## brookite titanium(IV) oxide, [100], [001] shear strain component = +4.5%
DFT-r2SCAN results
lowest zone-center optical phonon frequency (negative if imaginary): 111.8 1/cm

## CaHfIrAl (space group F-43m)
DFT-r2SCAN results
lowest zone-center optical phonon frequency (negative if imaginary): 127.5 1/cm

## MgSeO4 (space group I-4), +1.5% biaxial strain in the (001) plane, other dimensions held
DFT-PBEsol results
lowest zone-center optical phonon frequency (negative if imaginary): 90.34 1/cm
mean clamped-ion dielectric constant: 2.168
long-wavelength index of refraction (isotropic average): 1.472
linear birefringence (e-ray index minus o-ray index): 0.004

## GaAl2Sb3 (space group Pmn21)
DFT-PBEsol results
lowest zone-center optical phonon frequency (negative if imaginary): 43.66 1/cm
direction-averaged lattice contribution to the thermal conductivity at 300 K: 30.76 W/m·K
lattice thermal conductivity (κ_xx + κ_yy + κ_zz)/3 at 300 K with one isotope per element: 31.29 W/m·K

## orthorhombic cobalt monoaluminide (space group Pmmn)
PET-OMat-S (machine-learned potential) results
lowest zone-center optical phonon frequency (negative if imaginary): 145.1 1/cm

## tetragonal Pd₄Rh₂La (space group I4/mmm)
DFT-PBEsol results
lowest zone-center optical phonon frequency (negative if imaginary): 90.55 1/cm
phonon-limited in-plane resistivity ρ_ab at 300 K: 19.46 μΩ-cm
phonon contribution to the c-axis resistivity at 300 K: 14.20 μΩ-cm
electron-phonon coupling constant λ: 0.380
electron MFP at 300 K: 5.642 nm

## rhombohedral Cd₂HgS₂Se (space group R3m)
DFT-r2SCAN results
lowest zone-center optical phonon frequency (negative if imaginary): 24.26 1/cm

## orthorhombic CaSrBaAs₂ (space group Cmc2₁)
DFT-PBEsol results
lowest zone-center optical phonon frequency (negative if imaginary): 53.48 1/cm

## AsPO4 (space group Cmcm)
DFT-PBEsol results
remark: doubtful: two programs disagree under PBEsol
lowest zone-center optical phonon frequency (negative if imaginary): -33.81 1/cm

## SrBaPCl (space group P3m1)
DFT-PBEsol results
lowest zone-center optical phonon frequency (negative if imaginary): 74.53 1/cm
mean clamped-ion dielectric constant: 5.134
long-wavelength index of refraction (isotropic average): 2.266

## rhombohedral BiAgSTe (space group R3m), using the NaBiSTe cell parameters
DFT-PBEsol results
lowest zone-center optical phonon frequency (negative if imaginary): 44.46 1/cm

## KTlO2 (space group P63/mmc), on the lattice of KInO2
DFT-PBEsol results
lowest zone-center optical phonon frequency (negative if imaginary): 45.76 1/cm

## tetragonal KCsTe (space group P4₂/mmc)
PBEsol+D3(BJ) results
lowest zone-center optical phonon frequency (negative if imaginary): 38.63 1/cm

## PdIn (space group P6/mmm)
DFT-HSE06 results
lowest zone-center optical phonon frequency (negative if imaginary): 64.66 1/cm

## orthorhombic MoTa₇ (space group Cmmm)
PET-OMat-S (machine-learned potential) results
lowest zone-center optical phonon frequency (negative if imaginary): 86.63 1/cm

## ThO2 (space group Fm-3m), at 9 GPa
DFT-PBEsol results
lowest zone-center optical phonon frequency (negative if imaginary): 316.6 1/cm
direction-averaged lattice contribution to the thermal conductivity at 300 K: 30.97 W/m·K
lattice thermal conductivity (κ_xx + κ_yy + κ_zz)/3 at 300 K with one isotope per element: 31.01 W/m·K
expt.: ThO2 (Fm-3m) at ambient pressure: thermal conductivity 13 W/(m K) (300 K, density 9110 kg/m3)

## rhombohedral SrLi₄As₂ (space group R-3m)
PET-OMat-S (machine-learned potential) results
lowest zone-center optical phonon frequency (negative if imaginary): 89.31 1/cm

## tetragonal ordered In₀.₄Al₀.₆Sb (space group I-4m2), under 1 GPa
MACE-MPA-0+D3(BJ) (machine-learned potential) results
lowest zone-center optical phonon frequency (negative if imaginary): 37.23 1/cm

## tetragonal Pd₂LaMgSi (space group I-4m2)
DFT-HSE06 results
lowest zone-center optical phonon frequency (negative if imaginary): 63.18 1/cm

## NbVW (space group Imma)
DFT-HSE06 results
lowest zone-center optical phonon frequency (negative if imaginary): 147.3 1/cm

## tetragonal RaLi₂GeSe₄ (space group I-42m), (001) in-plane biaxial strain of -0.8%
DFT-HSE06 results
lowest zone-center optical phonon frequency (negative if imaginary): 55.15 1/cm

## FeCo4Mn (space group P3m1)
DFT-r2SCAN results
lowest zone-center optical phonon frequency (negative if imaginary): -186.9 1/cm

## trigonal ordered Mg₀.₇₅Hg₀.₂₅Se₀.₅Te₀.₅ (space group P3m1), using the Cd₃HgSe₂Te₂ cell parameters
DFT-PBEsol results
lowest zone-center optical phonon frequency (negative if imaginary): 23.95 1/cm

## tetragonal Al₂CaTe₄ (space group I422)
rev-vdW-DF2 results
lowest zone-center optical phonon frequency (negative if imaginary): 50.71 1/cm